Relaxed structures from a DFT study of these cases:
- Zr in place of one Al atom in the top plane of the Al(111) surface
- Zr in place of one Al atom 2.4 Å below the Al(111) surface
- Zr in place of one Al atom 4.7 Å below the Al(111) surface

They can include metastable forms, forms that only their symmetry keeps from distorting, and reference structures, such as a clean host or a free molecule. Many lattices were held, and may come from another functional. Learned potentials proposed many of the starting structures, and made any amorphous part.

A slab (41 Al and 1 Zr atoms), relaxed in rev-vdW-DF2 with the first 14 atoms held:
42
Lattice="7.553 0 0 -3.7765 6.5411 0 0 0 25.2" pbc="T T F"
Al 4.316 0.623 5.5
Al -0.54 1.557 5.5
Al 2.158 2.492 5.5
Al 4.856 3.426 5.5
Al 0 4.361 5.5
Al 2.697 5.295 5.5
Al -2.158 6.23 5.5
Al 5.935 0.311 7.831
Al 1.079 1.246 7.831
Al 3.776 2.18 7.831
Al -1.079 3.115 7.831
Al 1.618 4.049 7.831
Al 4.316 4.984 7.831
Al -0.54 5.918 7.831
Al 0 0 10.147
Al 2.695 0.932 10.135
Al 5.398 1.867 10.135
Al 0.541 2.799 10.13
Al 3.237 3.741 10.135
Al -1.623 4.672 10.13
Al 1.082 5.61 10.13
Al 4.333 0.614 12.495
Al -0.557 1.559 12.518
Al 2.143 2.479 12.495
Al 4.853 3.443 12.495
Al 0 4.36 12.476
Al 2.703 5.278 12.517
Al -2.147 6.242 12.518
Al 3.776 2.177 14.841
Al -1.118 3.132 14.834
Al 1.62 4.002 14.833
Al -0.502 5.938 14.833
Al 5.956 0.304 14.871
Al 1.064 1.226 14.872
Al 4.309 5.002 14.871
Al 2.698 0.936 17.205
Al 5.389 1.861 17.206
Al 0.512 2.822 17.201
Al 3.242 3.729 17.205
Al -1.584 4.679 17.2
Al 1.072 5.565 17.2
Zr 3.776 6.536 17.262

A slab (41 Al and 1 Zr atoms), relaxed in rev-vdW-DF2 with the first 14 atoms held:
42
Lattice="7.553 0 0 -3.7765 6.5411 0 0 0 25.2" pbc="T T F"
Al 4.316 0.623 5.5
Al -0.54 1.557 5.5
Al 2.158 2.492 5.5
Al 4.856 3.426 5.5
Al 0 4.361 5.5
Al 2.697 5.295 5.5
Al -2.158 6.23 5.5
Al 5.935 0.311 7.831
Al 1.079 1.246 7.831
Al 3.776 2.18 7.831
Al -1.079 3.115 7.831
Al 1.618 4.049 7.831
Al 4.316 4.984 7.831
Al -0.54 5.918 7.831
Al 2.694 0.931 10.109
Al 5.394 1.868 10.1
Al 0.535 2.791 10.138
Al 3.246 3.738 10.139
Al -1.621 4.673 10.11
Al 1.068 5.615 10.14
Al -3.775 6.539 10.107
Al 4.281 0.655 12.463
Al -0.56 1.516 12.463
Al 2.132 2.47 12.497
Al 4.892 3.432 12.464
Al -0.015 4.386 12.498
Al 2.721 5.289 12.498
Al -2.163 6.229 12.486
Al 5.924 0.323 14.832
Al 3.781 2.174 14.834
Al -1.1 3.104 14.832
Al 1.057 1.223 14.883
Zr 1.61 4.047 14.904
Al 4.333 4.981 14.883
Al -0.557 5.94 14.885
Al 5.389 1.862 17.247
Al 2.696 0.962 17.313
Al -1.603 4.642 17.314
Al 3.734 6.52 17.308
Al 0.53 2.777 17.358
Al 3.242 3.737 17.36
Al 1.052 5.611 17.362

A slab (41 Al and 1 Zr atoms), relaxed in rev-vdW-DF2 with the first 14 atoms held:
42
Lattice="7.553 0 0 -3.7765 6.5411 0 0 0 25.2" pbc="T T F"
Al 4.316 0.623 5.5
Al -0.54 1.557 5.5
Al 2.158 2.492 5.5
Al 4.856 3.426 5.5
Al 0 4.361 5.5
Al 2.697 5.295 5.5
Al -2.158 6.23 5.5
Al 5.935 0.311 7.831
Al 1.079 1.246 7.831
Al 3.776 2.18 7.831
Al -1.079 3.115 7.831
Al 1.618 4.049 7.831
Al 4.316 4.984 7.831
Al -0.54 5.918 7.831
Al 2.685 0.95 10.109
Al 5.417 1.874 10.11
Al 0.541 2.805 10.128
Al 3.234 3.757 10.11
Al -1.634 4.66 10.109
Al 1.072 5.588 10.11
Al -3.758 6.536 10.107
Zr 4.317 0.627 12.491
Al -0.514 1.568 12.544
Al 2.142 2.516 12.544
Al 4.874 3.458 12.506
Al -0.005 4.342 12.543
Al 2.717 5.275 12.505
Al -2.187 6.236 12.504
Al 5.917 0.294 14.877
Al 1.045 1.246 14.88
Al 3.801 2.179 14.876
Al -1.071 3.151 14.881
Al 1.637 4.028 14.881
Al 4.317 4.989 14.86
Al -0.55 5.95 14.879
Al 0.537 2.806 17.243
Al 2.679 0.932 17.289
Al 5.396 1.887 17.284
Al 3.261 3.72 17.274
Al -1.619 4.707 17.277
Al 1.089 5.598 17.29
Al 3.743 6.531 17.274
